Simulation summary

| Crystal | System | Functional | Remark | Free-surface segregation energy from a substitutional site in bulk MoSi2 (negative if bound) (solute on the MoSi2 fracture surface) [eV] |
|---|---|---|---|---|
| Mn substituting for Mo at the coincidence interface of tetragonal MoSi2(110) with Ta-terminated WC-type TaN(0001) | one solute atom per 0.71 nm², matched at 4:9 surface cells, rotated by 0.1°, TaN strained by 2.8% and 2.5% | r2SCAN | not checked against measurements; an idealized interface, with no sites tried inside the TaN; the host has moments that may be an artifact; the conductor would break within itself first | -1.38 |